[HSE03] W2ZrS3Se3, sheet (remark: doubtful): electron affinity = 5.30 eV
[LAK] Ru₃Pt in Pmm2, no. 25: volume = 14.5 Å³/atom
[GGA-PBEsol] Ga₃AsSb₂ in Cc, no. 9, chemically ordered, P1: energy relative to the Imm2 order = -2.058 meV/atom
[GGA-PBE] antifluorite sodium monoxide: Poisson's ratio (Hill average) = 0.227, longitudinal speed of sound in a polycrystal = 6.006 km/s, transverse speed of sound in a polycrystal = 3.568 km/s, elastic Debye temperature = 480.1 K
[LDA] rutile tin(IV) oxide: electron effective mass = 0.15 m_e [lab value: electron mass = 0.3 m_e (density-of-states)]
[MACE-MPA-0 (machine-learned potential)] cubic strontium titanium trioxide in Pm3̄m, no. 221: energy relative to the R3m structure = 1.84 meV/atom
[MACE-MPA-0+D3(BJ) (machine-learned potential)] BaTiO₂S in Pmm2, no. 25, -2.4% biaxial strain parallel to (010), zero out-of-plane strain: energy relative to the unstrained cell = 13.01 meV/atom, mean in-plane stress, positive in tension = -5.323 GPa
[GFN1-xTB (tight binding)] Ga₃Al₃P₅As in P3m1, no. 156, (0001) biaxial strain, ε = +1%: energy relative to the unstrained cell = 1.974 meV/atom, mean in-plane stress, positive in tension = 1.424 GPa
[GGA-PBE] Sr₂AlSbO₆ in Fm3̄m, no. 225, +2.25% uniaxial strain parallel to [110]: calculated smallest direct gap = 1.675 eV
[PET-OMat-S+D3(BJ) (machine-learned potential)] K2BaMgP2O8 in P-3m1, -1% biaxial strain in the (0001) plane: volume = 13.1 Å³/atom
[rev-vdW-DF2] Ge4SSe3 in Pmm2, at 4.5 GPa: volume = 20.2 Å³/atom
[EAM (force field)] Ni₃CuAl₄ in R3̄m, no. 166, (0001) biaxial strain, ε = -1%: volume = 13.2 Å³/atom